- BiBO₃ [P2₁/c], substitutional Si on the B site (SiB): the study of a defect in HSE06 (in r2SCAN+rVV10's lattice) acceptor transition level of the defect above the valence band maximum (HSE06) 3.34 eV
- Zn₂TeSe [R3m], substitutional Cr on the Zn site (CrZn): the study of a defect in HSE06 (with r2SCAN's lattice and size correction) acceptor transition level of the defect above the valence band maximum (HSE06) 1.24 eV, deepest defect transition level measured from the nearer of the VBM and CBM (HSE06) 0.26 eV